Task: estimate the r2SCAN result for the point defect H_i in MgGa2N2 (P63/mmc) (remark: may include the filling of a band).
Answer: binding energy E_b of one inserted H atom -1.78 eV

Q: What does revTPSS give for the point defect H_i in NiCu2Al3 (P-3m1) (remark: in a cell of 18 atoms)?
A: The binding energy E_b of one inserted H atom is -1.23 eV and the relaxation volume Ω_rel of an interstitial hydrogen atom is 4.4 Å3.

Q: What does r2SCAN give for the point defect H_i in TbPt2Sn (P63/mmc) (remark: 4f moments left out)?
A: The binding energy E_b of one inserted H atom is 0.23 eV, the relaxation volume Ω_rel of an interstitial hydrogen atom is 3.5 Å3 and the change in total magnetic moment of the cell on adding one H atom is 0.00 Bohr magnetons.

Q: What does r2SCAN give for the point defect H_i in C40 NbGe2?
A: The binding energy E_b of one inserted H atom is -0.83 eV, the relaxation volume Ω_rel of an interstitial hydrogen atom is 3.5 Å3 and the change in total magnetic moment of the cell on adding one H atom is 0.00 Bohr magnetons.

Q: What does r2SCAN give for the point defect H_i in double perovskite Sr2ScTaO6 (P21/c) (remark: may include the filling of a band)?
A: The binding energy E_b of one inserted H atom is -2.40 eV.

Task: estimate the BEEF-vdW result for the point defect H_i in Li3Ca3RhPd2 (P-62m).
Answer: binding energy E_b of one inserted H atom 0.50 eV, relaxation volume Ω_rel of an interstitial hydrogen atom 3.5 Å3 and change in total magnetic moment of the cell on adding one H atom 0.00 Bohr magnetons

Q: What does r²SCAN+rVV10 give for the point defect H_i in PdPtIn2 (Fm-3m)?
A: The binding energy E_b of one inserted H atom is -0.80 eV, the relaxation volume Ω_rel of an interstitial hydrogen atom is 5.5 Å3 and the change in total magnetic moment of the cell on adding one H atom is 0.00 Bohr magnetons.

Q: What does r2SCAN give for the point defect H_i in IrGe (Pnma)?
A: The binding energy E_b of one inserted H atom is -0.46 eV, the relaxation volume Ω_rel of an interstitial hydrogen atom is 2.9 Å3 and the change in total magnetic moment of the cell on adding one H atom is 0.00 Bohr magnetons.

Q: What does r2SCAN give for interstitial H in Sc3Zr3Ni2 (Amm2)?
A: The binding energy E_b of one inserted H atom is 1.02 eV, the relaxation volume Ω_rel of an interstitial hydrogen atom is 1.6 Å3 and the change in total magnetic moment of the cell on adding one H atom is 0.80 Bohr magnetons.

Task: estimate the r2SCAN result for the point defect H_i in TlPb3Te4 (Pm-3m).
Answer: binding energy E_b of one inserted H atom -0.48 eV, relaxation volume Ω_rel of an interstitial hydrogen atom 22.1 Å3 and change in total magnetic moment of the cell on adding one H atom 0.00 Bohr magnetons

Q: What does r2SCAN give for interstitial H in KCo2Al9 (P6/mmm)?
A: The binding energy E_b of one inserted H atom is 0.25 eV, the relaxation volume Ω_rel of an interstitial hydrogen atom is 3.7 Å3 and the change in total magnetic moment of the cell on adding one H atom is 0.00 Bohr magnetons.

Task: estimate the r2SCAN result for the point defect H_i in Ti3Ni2Zn (Fd-3m).
Answer: binding energy E_b of one inserted H atom 0.64 eV, relaxation volume Ω_rel of an interstitial hydrogen atom 1.5 Å3 and change in total magnetic moment of the cell on adding one H atom 1.17 Bohr magnetons